Computed values

* NiOBr in Pmmn, constrained to the TiOBr lattice: r2SCAN meta-GGA calculated band gap 0.0 eV
* Ag2HfTeO6 in R3: r²SCANh calculated band gap 2.1 eV
* V5Si in Cmmm: rMS-RPBEl calculated band gap 0.0 eV
* HgSe in P3221: DD-r²SCANH calculated band gap 2.1 eV; vs measured: HgSe (F-43m): band gap = 0.0 eV (zero-gap material)
* Au9CuAg2 in Cmmm: HSE06 hybrid DFT calculated band gap 0.0 eV
* TaFeAgO6 in P312, constrained to the TaRuAgO6 lattice: rMS-RPBEl calculated band gap 0.0 eV
* Fe3Al2Si in P-3m1, (0001) plane strained biaxially by +2%, remaining dimensions unchanged: TASK calculated band gap 0.0 eV
* BeAs2 in C2/c: HSE06 hybrid DFT calculated band gap 1.1 eV
* Hg3SeTe2 in I-4m2: B3LYP calculated band gap 0.3 eV
* LiAuF2 in R-3m: r²SCAN50 calculated band gap 5.5 eV
* In3AlAs4 in Pm, P1 atomic arrangement with 42% mixed pairs: r2SCAN meta-GGA calculated band gap 0.6 eV
* Hg3Be5S7Se in P3m1, +2.4% biaxial strain in the (10-10) plane: DFT-LDA (remark: doubtful: the gap is so narrow that the bands may be crossed or inverted) calculated band gap 0.1 eV
* C4H4N6S2 in C2/c, at 2 gigapascals: DSH calculated band gap 6.1 eV
* RhCu2Al3 in P-3m1: PBEsol+DMFT calculated band gap 0.0 eV
* FePt2Ni in P4/mmm, (001) plane strained biaxially by +1.5%: HSE06 hybrid DFT calculated band gap 0.0 eV
* NaNbS2 in P-6m2: WC calculated band gap 0.5 eV
* Ca5Au4Al in P4/mmm, constrained to the Ca5Au4In lattice: MS-B86bl calculated band gap 0.0 eV
* HfW2O8 in P-3m1, (0001) plane strained biaxially by +2%: HSE06+D3(BJ) calculated band gap 5.1 eV
* Zr2Sn2PtSe10 in P3m1: r²SCAN+rVV10 calculated band gap 0.2 eV
* CoNi in Pm-3m: GW (G0W0 from PBE) calculated band gap 0.0 eV
* Sr2CaGa2P4 in P1, +0.5% uniaxial strain along [100]: GLLB-SC calculated band gap 2.2 eV
* Cs4In4As3P in P1: RS-DDH calculated band gap 1.1 eV
* In3Ga4P6As in R3m: r²SCAN0 calculated band gap 2.4 eV
* CaPdP in P63/mmc, (10-10) plane strained biaxially by +2%: r2SCAN meta-GGA calculated band gap 0.0 eV